First-principles data

## ZnTe [P6422], -2.4% biaxial strain in the (11-20) plane
r2SCAN results
hole mass (harmonic mean over directions): 0.189 m_e
energy relative to the unstrained cell: 10.88 meV/atom
mean in-plane stress, positive in tension: -2.742 GPa
experiment: unstrained ZnTe (F-43m): hole mass 0.65 m_e (298 K)